fluorinated monoclinic ZrO₂(1̄11) surface at a F coverage of 18.0 nm⁻², top Zr atom (originally bonded to 6 F; already out on the surface, 6.4 Å from its lattice site) carrying 2 OCH3 (the surface has 2 F fewer), for a reconstructed variant of the surface, lateral cell area 1.33 nm²; r2SCAN+rVV10 (remark: includes a rearrangement of the surface; the surface has many rebuilt forms, and lower ones may exist; the surface is metastable, as it has a lower form); Bader charge of the Zr atom 2.78 e; total Bader charge of the ligands -1.18 e; outward displacement of the Zr atom -2.73 Å; length of the Zr atom's shortest bond to the surface 2.04 Å; number of the Zr atom's remaining bonds to the surface 5